{"formula": "low-density a-InGaZnO4 (ρ = 4.75 g/cm³)", "case": "O atom (neighbours Zn at 1.85 Å (which has 3 O), Ga at 1.86 Å (4 O), In at 2.19 Å (5 O)), pristine structure from quench run 1, 1 eV line broadening, absolute energy scale set by the measured peak of ZnO", "xc": "LAK with a full core hole on r2SCAN geometries", "remark": "not checked against measurements; a learned potential made the glass", "X-ray absorption cross-section σ at O K-edge peak 1 of 4 [Mb]": 1.23, "O K-edge XAS intensity at the top of peak 2 of 4 (as a cross section) [Mb]": 0.74, "O K-edge XAS peak height (absolute cross section, 3rd of 4 peaks) [Mb]": 0.56, "O K-edge NEXAFS peak height (absolute cross section, 4th of 4 peaks) [Mb]": 0.44}